DFT results

Crystal	Symmetry	Functional	Complexity factor of the holes in HSE06	Hole mass in HSE06, in the lightest direction [mₑ]	Least vertical distance from the holes' band to the next, near its edge, in HSE06 [eV]	Assured complexity factor of the holes in HSE06	Assured density-of-states mass of the holes in HSE06 [mₑ]
CdSrPF	P4/nmm, no. 129	HSE06	5.7	0.47	0.04	5.0	1.95